* H-Ge(111) surface with each top Ge atom singly terminated, etch step (*Ge)SiH(OH)2 + HF(g) + H2O(g) → *GeH + H2O(g) + SiHF(OH)2(g) (HF breaking the last Si-Ge back bond, with H2O as the proton's relay), 1.25 nm² supercell: rev-vdW-DF2//r²SCAN+rVV10 (remark: r2SCAN+rVV10 missed its lab check on barriers) energy barrier from the adsorbed reactants to the transition state 0.94 eV, TS energy relative to isolated reactants -0.15 eV, reverse activation energy relative to the adsorbed products 1.55 eV
* the reaction MoBr4* → MoBr3* + Br* on Si-terminated Mo5Si3(110): r²SCAN+rVV10//rev-vdW-DF2 (remark: this method puts whole depositions too far uphill) reaction energy with each species adsorbed separately -2.31 eV
* P-doped AlN (P63mc, 2.78% of N sites substituted, 1.3×10²¹ cm⁻³), regularly spaced neutral dopants, constrained to the pristine r2SCAN cell, no SO coupling: LAK on r²SCAN geometries (remark: not checked against measurements) number of delocalized host-band carriers per dopant atom 0.00
* Pd₂Si (palladium silicide) (space group P6̄2m, #189), Na-on-Si substitution, lowest-energy inequivalent site, rich limits bounded by the elemental phases or spontaneous vacancy formation, competing compounds not considered: r2SCAN (remark: not checked against measurements) Na impurity formation energy in the Pd-rich limit, referenced to bulk Na -0.35 eV, Na impurity formation energy in the Si-rich limit, referenced to bulk Na 1.73 eV
* Si₀.₅Ge₀.₅(100) dimer row with OH on Si and H on Ge in every dimer, alternating side to side, band of the Ge-H stretch of GeH bonded to Ge and two Si (one mode per cell) at the reacting site before the step O-H* + SiMe3(NMe2) → O-SiMe3* + HNMe2, 1.2 nm² supercell: PBEsol (remark: one random arrangement of the alloy) average length of the stretching bonds 1.553 Å
* MoO₂Cl₂ adsorbed on Si-terminated Mo₃Si(110) precovered with 5.9 I per nm², 1.35 nm² surface supercell: rev-vdW-DF2 (remark: this method missed its lab check on clean surfaces; it may split as it lands; it binds differently on the clean surface) adsorption energy difference from the bare surface (positive if weaker) 2.31 eV
* amorphous gallium-zinc oxide (1:5 Ga:Zn), Zn atom (bonded to 3 O; 3.54 Å from the defect) at interstitial H (charge -1; as a hydroxyl; nearest metals Zn at 2.5 Å, Zn at 2.5 Å, Zn at 2.6 Å, Zn at 2.6 Å and Zn at 2.9 Å): r2SCAN (remark: not checked against measurements; a learned potential made the glass; it may ionize in a larger cell; metals trap two of the electrons, and in HSE06 such forms are almost never as stable as charge +1; includes a lasting rearrangement of the glass; without the cell's charged background, about 0.2 eV higher per unit of positive charge; with the core hole its sign may differ) initial-state ΔBE(Zn 1s) vs. the Zn mean in the defect-free film 0.31 eV, Zn 1s binding energy shift without final-state effects, relative to the same atom in the absence of the defect -0.35 eV
* the reaction chd* → cyclo[CH2CHCHCHCHCH]* + H* on Ru(0001) precovered with 1.9 (MeCp) per nm², 1.59 nm² cell, chd: 1,3-cyclohexadiene: harmonic transition-state theory on optB88-vdW//rev-vdW-DF2 (remark: the same calculation in rev-vdW-DF2 missed its lab check on clean surfaces' barriers; may be too fast, as any rise to the separated fragments isn't counted) 200 °C forward rate constant, log10(k/s⁻¹) 11.0, 300 °C forward rate constant, log10(k/s⁻¹) 11.3, 400 °C forward rate constant, log10(k/s⁻¹) 11.6